[DFT (PBEsol)] rhombohedral Ni-Cu compound NiCu3 (#166), (11-20) face, 3.7 Å thick: magnetic moment = 0.13 μB/atom
[DFT (PBEsol)] Ta2GaC MAX phase (P63/mmc), In substituting for Ga, 1 in 8: density of electronic states g(E) within roughly 0.4 eV on either side of the Fermi level = 0.357 states/eV per atom
[hybrid DFT (HSE06)] tetragonal Ti-Ru-Ni-Al compound Ti2RuNi2Al5 (#123), (110) face, 4.1 Å thick: magnetic moment = 0.21 μB/atom
[rev-vdW-DF2] monoclinic Sb2STe2 (#10), 2D form, 1 monolayer (remark: doubtful: differences from other cells or methods may come from unequal k-meshes, smearings or other settings): energy of cleavage = 0.33 J m⁻²